First-principles data

With DFT (r2SCAN), we obtain for IrIn3 in P42/mnm a formation energy of -0.27 eV per atom.

Calculations on CaCuAs2 in Cmcm with DFT (r2SCAN) yield a formation energy of -0.64 eV per atom.

Calculations on Ni4 Sb2 Y1 in P4$_{2}$/mnm, tetragonal with DFT (r2SCAN) yield a formation energy of -0.41 eV per atom.

Calculations on Bi1 C2 Hf4 In1 in P-6m2, hexagonal with DFT (r2SCAN) yield a formation energy of -0.73 eV per atom.

Calculations on Ga3 Pd2 Pt1 Sc3 in P-62m, hexagonal with DFT (r2SCAN) yield a formation energy of -0.96 eV per atom.

With DFT (r2SCAN), we obtain for YOsH5 in Cmcm a formation energy of -0.49 eV per atom.

Calculations on Kurrol's salt KPO$_{3}$ with DFT (r2SCAN) yield a formation energy of -2.45 eV per atom. Measurements on it find a formation enthalpy of -1246 kJ/mol (monoclinic).

Calculations on As1 S3 Sc6 in P2$_{1}$/m, monoclinic with DFT (r2SCAN) yield a formation energy of -1.57 eV per atom.

Calculations on Br2 Np1 Te2 in C2/m, monoclinic with r2SCAN+rVV10 yield a formation energy of -1.19 eV per atom.

Calculations on Al1 Li5 S4 in Pmmn, orthorhombic with DFT (r2SCAN) yield a formation energy of -1.50 eV per atom.

With DFT (r2SCAN), we obtain for Bi1 Rh1 Y1 in Pnma, orthorhombic a formation energy of -0.81 eV per atom.

Calculations on Ac2PuTe3 in Immm with r2SCAN+rVV10 yield a formation energy of -1.66 eV per atom.